formula & case & theory & remark & gallium-69 contact hyperfine constant [MHz] & dipolar hyperfine coupling T(⁶⁹Ga) (A∥ = A$_{iso}$ + 2T) [MHz] \\
\hline
GaN & Ge$_\text{Ga}$–v$_\text{N}$ center, charge +1, spin 1/2, about C3v symmetry, nucleus: Ga with 4 N at 1.94 to 1.97 Å, 3.23 Å from the atom with the most spin, mean of 3 alike & HSE06 & the isotropic part lacks core polarization & 33.9 & 3.68 \\
β-Ga$_2$O$_3$ & Ca$_\text{Ga}$ defect, charge +1, spin 1, on the Ga site with 6 O at a mean 2.00 Å, about C1 symmetry, nucleus: Ga with 4 O at 1.81 to 1.88 Å, 3.59 Å from the atom with the most spin & PBEsol on HSE06 geometries & the isotropic part lacks core polarization & -26.8 & -0.61 \\